Simulation summary

trigonal ordered In0.8Al0.2N (space group P3m1, trigonal) by DFT (r2SCAN) → density 6.35 g/cm³, energy above competing phases 80 meV/atom, cohesive energy 4.04 eV/atom
Gd2Zn2O5 (space group Pca21) by DFT (r2SCAN) → density 7.21 g/cm³, energy above competing phases 80 meV/atom, cohesive energy 5.51 eV/atom
monoclinic SnBi2Te5 (space group C2, monoclinic) by r2SCAN+rVV10 → density 7.19 g/cm³, energy above competing phases 13 meV/atom, cohesive energy 2.87 eV/atom, states at Fermi level 0.04 per eV per atom
monoclinic B3N3I2 (space group C2, monoclinic) by r2SCAN+rVV10 → density 3.76 g/cm³, cohesive energy 5.51 eV/atom
tetragonal Mn2VTi2C2 (space group I4/mmm, tetragonal) by DFT (r2SCAN) → density 5.61 g/cm³, energy above competing phases 2 meV/atom, cohesive energy 5.73 eV/atom, states at Fermi level 0.29 per eV per atom
hexagonal CuWO6N (space group P-62m, hexagonal) by r2SCAN+rVV10 → density 5.33 g/cm³, energy above competing phases 344 meV/atom, cohesive energy 4.79 eV/atom, states at Fermi level 0.29 per eV per atom
PmScSiO5 (space group C2/c) by r2SCAN+rVV10 → density 4.84 g/cm³, energy above competing phases 18 meV/atom
tetragonal Fe3Ca (space group P4mm, tetragonal) by DFT (r2SCAN) → density 4.60 g/cm³, energy above competing phases 509 meV/atom, cohesive energy 3.51 eV/atom, states at Fermi level 0.95 per eV per atom
hexagonal OsZrSi (space group P-62m, hexagonal) by DFT (r2SCAN) → density 10.76 g/cm³, energy above competing phases 14 meV/atom, cohesive energy 7.06 eV/atom, states at Fermi level 0.44 per eV per atom
monoclinic SnBi2Te6 (space group P2/c, monoclinic), no spin by r2SCAN+rVV10 → density 6.85 g/cm³, cohesive energy 2.78 eV/atom
trigonal Cu2CTe3 (space group P3_121, trigonal) by r2SCAN+rVV10 → density 5.72 g/cm³, energy above competing phases 317 meV/atom, cohesive energy 3.64 eV/atom, states at Fermi level 0.47 per eV per atom
tetragonal Zn2CuO3 (space group P4_2/mmc, tetragonal) by DFT (r2SCAN) → density 5.83 g/cm³, energy above competing phases 49 meV/atom, cohesive energy 3.86 eV/atom
trigonal TiCrCuO4 (space group P31m, trigonal) by r2SCAN+U → density 5.05 g/cm³, energy above competing phases 52 meV/atom
monoclinic Ni4B3 by DFT (r2SCAN) → density 7.60 g/cm³, energy above competing phases -16 meV/atom, cohesive energy 5.59 eV/atom, states at Fermi level 0.39 per eV per atom [lab value: density 7.43 g/cm³ (monoclinic, theoretical density from lattice)]
tetragonal InSi2Sb (space group I4/mmm, tetragonal) by r2SCAN+rVV10 → density 4.73 g/cm³, energy above competing phases 340 meV/atom, cohesive energy 3.53 eV/atom, states at Fermi level 0.31 per eV per atom
TiNb4Te2S6 (space group P63/mmc) by DFT (r2SCAN) → density 5.63 g/cm³, cohesive energy 5.26 eV/atom, states at Fermi level 0.344 per eV per atom
monoclinic Cu4BaO5 (space group C2/m, monoclinic) by DFT (r2SCAN) → density 6.03 g/cm³, cohesive energy 4.37 eV/atom, states at Fermi level 0.045 per eV per atom
monoclinic ScLaC2 (space group P2/m, monoclinic) by r2SCAN+rVV10 → density 4.70 g/cm³, energy above competing phases 194 meV/atom, cohesive energy 6.24 eV/atom, states at Fermi level 0.04 per eV per atom
chalcopyrite-type ZnGeP2 by DFT (r2SCAN) → density 4.17 g/cm³, energy above competing phases -40 meV/atom, cohesive energy 3.32 eV/atom [lab value: density 4.175 g/cm³ (chalcopyrite)]
monoclinic Pd2NiF6 (space group P2_1/c, monoclinic) by r2SCAN+U → density 5.50 g/cm³, energy above competing phases 13 meV/atom
BiVO4 (space group P-43m) by DFT (r2SCAN) → density 5.24 g/cm³, energy above competing phases 115 meV/atom, cohesive energy 5.05 eV/atom [lab value: BiVO4 (pucherite, Pbcn): density 6.57 g/cm³]
triclinic Ag2Cu2O5Se (space group P-1, triclinic) by r2SCAN+rVV10 → density 6.46 g/cm³, energy above competing phases 97 meV/atom, cohesive energy 3.73 eV/atom
monoclinic IrHfAg2O5 (space group P2_1/c, monoclinic) by DFT (r2SCAN) → density 10.02 g/cm³, energy above competing phases 85 meV/atom, cohesive energy 5.26 eV/atom, states at Fermi level 0.17 per eV per atom
trigonal Mo3SnSiN5 (space group P-3, trigonal) by r2SCAN+rVV10 → density 6.39 g/cm³, energy above competing phases 98 meV/atom, cohesive energy 5.70 eV/atom, states at Fermi level 0.08 per eV per atom